{"formula": "Ce4N2S3", "sg": "C2/m", "xc": "r2SCAN", "formation energy from the elements [eV per atom]": -2.16}
{"formula": "Cu2Ti3P6TeO24", "sg": "R3", "xc": "r2SCAN", "formation energy from the elements [eV per atom]": -2.32}
{"formula": "TiNb2Mn3", "sg": "P4/mmm", "xc": "r2SCAN", "formation energy from the elements [eV per atom]": -0.03}
{"formula": "Cs3SrPu2Cl9", "sg": "P-3m1", "xc": "r2SCAN+rVV10", "formation energy from the elements [eV per atom]": -2.41}